We ran HSE06 on r²SCAN geometries on a Zn atom (bonded to 4 O at 1.95 to 2.02 Å) in amorphous gallium zinc oxide with an atomic Ga:Zn ratio of 5:1 (quenched, defect-free, sample ID 8) (remark: such values missed their lab check; a learned potential made the glass) and found that its ⁶⁷Zn quadrupole coupling constant (C_Q) is -9.4 MHz.

When a Zr atom occupying a La lattice site complexed with a N atom occupying an O lattice site in hexagonal La₂O₃ (charge -2, at a 6-fold site of O, Cs symmetry, local vibrational mode: the only one, mainly a stretch of Zr-N) is calculated with HSE06 at r²SCAN's lattice (remark: its lab check passed, but had no case like this), the harmonic vibrational wavenumber is 610 1/cm.